DFT results

Q: What does r²SCAN give for a neutral vacant O site (VO) in rhombohedral Al13Li12O26 (R-3, #148)?
A: The vacancy-induced change in total magnetic moment is 0.00 Bohr magnetons.

Task: estimate the r²SCAN+rVV10 result for the (100) surface plane of orthorhombic AlNaTe2 (Pna21, #33) (against: water).
Answer: ionisation energy I at the semilocal level 6.05 eV and electron affinity (semilocal DFT) 3.31 eV

Q: What does r²SCAN+rVV10 give for hexagonal SnCdRhLi (P63mc, #186)?
A: The modulus of rigidity (G) is 35 GPa and the tensile modulus is 93 GPa.

Q: What does LDA give for hexagonal Pd3Ta (P63/mmc, #194)?
A: The magnetic moment is 0.00 Bohr magnetons per atom.

Task: estimate the r²SCAN+U result for orthorhombic IrNiSr2O6 (Pmn21, #31).
Answer: mass loss as O2 in the first decomposition step 2.5 %

Task: estimate the r²SCAN result for monoclinic Ti4HfN (C2/c, #15).
Answer: modulus of rigidity (G) 74 GPa and tensile modulus 189 GPa

Q: What does r²SCAN give for CaReO4 (Cmcm)?
A: The modulus of rigidity (G) is 80 GPa and the tensile modulus is 203 GPa.

Task: estimate the RPBE result for the (110) surface of Rh2MnPb (Fm-3m) (slab: large).
Answer: DFT-RPBE adsorption energy E_ads of O 0.45 eV, CO adsorption energy using the revised PBE functional of Hammer, Hansen and Nørskov -1.74 eV and RPBE adsorption energy of O relative to that of CO 2.20 eV

Task: estimate the r²SCAN result for RhIrB2 (C2/m).
Answer: V/N 10.3 Å³/atom

Task: estimate the r²SCAN result for the (331) surface of Rh2FeIn (Fm-3m).
Answer: vacuum work function 4.35 eV

Task: estimate the r²SCAN result for the (012) surface plane of orthorhombic MoMnN2 (Pbcm, #57).
Answer: E_surf 2.24 J/m²

Task: estimate the r²SCAN result for orthorhombic AlZn2CdNaSe5 (P212121, #19).
Answer: magnetic moment 0.00 Bohr magnetons per atom

Q: What does HSE06 give for Sr3SnTe4 (R-3m)?
A: The computed smallest direct gap is 1.96 eV, the density is 5.09 g/cm³ and the E_hull (compound itself excluded from the hull) is 29 meV/atom.

Q: What does r²SCAN give for monoclinic Si3CO4 (C2/c, #15)?
A: The magnetic moment is 0.00 Bohr magnetons per atom.

Q: What does r²SCAN+rVV10 give for monoclinic Bi2Mg (C2/m, #12) (remark: with most of the surface rearranged)?
A: The elongation of the Wulff shape is 1.06, the flatness of the minimum-surface-energy crystal shape is 1.21, the fraction of the Wulff shape covered by the predominant {hkl} family is 28 %, the area-averaged γ of the equilibrium crystal shape (ECS) is 0.43 J/m², the formation energy of a 5 nm nanoparticle is 0.054 eV per atom and the sphericity of the Wulff shape is 0.92.

Task: estimate the TASK result for monoclinic Al2Ca4Si2O11 (C2, #5).
Answer: computed direct–fundamental bandgap difference (TASK) 0.01 eV

Q: What does G0W0 with spin-orbit coupling give for orthorhombic CaCs2O2 (Ibam, #72)?
A: The computed energy gap is 4.29 eV.

Q: What does HSE06 give for Ba4AgCu3S4F4 (P4/nmm)?
A: The formation enthalpy is -2.22 eV per atom.

Task: estimate the r²SCAN result for the (210) surface plane of cubic potassium bismuthate (Fd-3m, #227) (remark: may be polar).
Answer: E_surf 0.73 J/m²

Task: estimate the r²SCAN+rVV10 result for orthorhombic nickel(II) selenate (Cmcm, #63).
Answer: modulus of rigidity (G) 52 GPa and tensile modulus 131 GPa

Task: estimate the r²SCAN+rVV10 result for Ca4Sb2Te (I-42d).
Answer: bulk modulus B0 42 GPa

Q: What does r²SCAN give for a neutral vacant Ga site (VGa) in tetragonal AlGaFeSe4 (I-4, #82)?
A: The vacancy-induced change in total magnetic moment is 1 Bohr magnetons.

Task: estimate the r²SCAN result for cubic AlSc12Se16 (I-43m, #217).
Answer: V/N 22.1 Å³/atom

Task: estimate the r²SCAN result for wolframite indium orthotantalate (P2/c, #13).
Answer: magnetic moment 0.00 Bohr magnetons per atom